formula & space group & case & method & remark & EA [eV] & experiment \\
\hline
ZrO2 & P42/nmc & (100) surface, 5.4 Å film & revTPSS & - & 1.99 & ZrO2 (phase not stated): electron affinity 2.5 eV \\
indium nitride(110) slab & F-43m & 5.4 Å film & TPSS & - & 4.39 & InN (P63mc): electron affinity 5.8 eV (approximate) \\
antimony trisulfide & R-3m & isolated sheet, 1 layer & HSE06@PBE & - & 4.87 & - \\
diamond cubic Si & Fd-3m & (110) surface, 5.8 Å film, hydrogen-capped & DFT-HSE06 & - & 3.10 & - \\
C4Si3V(11-20) slab & P3m1 & 7.8 Å film & DFT-PBE & - & 4.45 & - \\
GeSi3Sn2(100) slab & Imm2 & 8.2 Å film, hydrogen-capped & DFT-PBEsol & - & 3.84 & - \\
aluminum nitride & - & (0001)-oriented film, about 15 Å thick & DFT-PBEsol & - & 1.97 & - \\
Cu2InGaO4 & P-3m1 & (11-20) surface, 8.0 Å film & DFT-PBE & - & 4.42 & - \\
Al6As5P & P31m & (10-10) surface, 18.1 Å film & DFT (LDA) & - & 4.11 & - \\
MgCd3S2Se2 & Cm & (010) surface, 8.4 Å film & PBEsol+D3 & - & 4.23 & - \\
AlBN2 & R3m & (11-20) surface, 4.3 Å film & HSE03 & - & 3.51 & - \\
romarchite (tin monoxide) & - & isolated sheet, 3 layers & rev-vdW-DF2 & - & 3.82 & SnO (P4/nmm): electron affinity 3.8 eV (printed film about 4 nm thick, UPS) \\
AsGaInSb(11-20) slab & P3m1 & 6.6 Å film & MS2 & - & 4.37 & - \\
BaHfN2 & R3m & (11-20) surface, 9.1 Å film & DFT-PBEsol & - & 2.50 & - \\
CuTe2Cl & - & sheet & PBE+D3 & - & 4.22 & - \\
BaCdFSb(100) slab & P4/nmm & 4.6 Å film & r2SCAN+D3(BJ) & - & 2.87 & - \\
Hf2S5SeZr & - & isolated sheet & DFT-HSE06 & - & 4.92 & - \\
alpha-quartz silica(0001) slab & P3221 & 7.3 Å film & PBE0@PBE & - & 3.97 & SiO2 (phase not stated): electron affinity 0.9 eV \\
indium monosulfide & P-6m2 & isolated sheet, 2 layers & r2SCAN+D3(BJ) & - & 4.51 & - \\
HZO(010) slab & Pc & 5.2 Å film & DFT (LDA) & doubtful: the cells may differ in a second way, such as a distortion that only some of them made, so their differences needn't come from the stated change & 3.84 & - \\
Al2CTe(11-20) slab & R3m & 5.4 Å film & DFT (LDA) & - & 4.28 & - \\
CGeSi4(110) slab & P-1 & 13.8 Å film & WC & - & 4.78 & - \\
chalcopyrite CuSe2Tl(110) slab & - & 6.2 Å film & DFT (LDA) & - & 4.86 & - \\
HfS4Zr & C2/m & isolated sheet, 1 layer & r2SCAN+D3(BJ) & - & 5.19 & - \\
yttrium tantalate(010) slab & P2/c & 16.1 Å film & DFT-PBEsol & - & 3.28 & - \\
4H-ZnSe & P63mc & (10-10) surface, 3.5 Å film & DFT-PBEsol & - & 3.65 & ZnSe (F-43m): electron affinity 4.09 eV (approximate value) \\
germanium(110) slab & - & 18.3 Å film, hydrogen-capped & DFT-r2SCAN & - & 3.64 & - \\
SnGe & R-3m & (0001) surface, 7.1 Å film, hydrogen-capped & PBE+D3 & - & 4.44 & - \\
gallium oxide(11-20) slab & R-3 & 7.6 Å film & RPBE & - & 5.39 & Ga2O3 (C2/m): electron affinity 4 eV (approximate) \\
AlGaS3(100) slab & C2/m & 15.1 Å film & DFT-PBEsol & - & 5.36 & - \\
BrILa2N2 & - & isolated sheet & r2SCAN+D4 & doubtful & 4.45 & - \\
In4GaP5 & R3m & (11-20) surface, 6.1 Å film & DFT-r2SCAN & - & 4.57 & - \\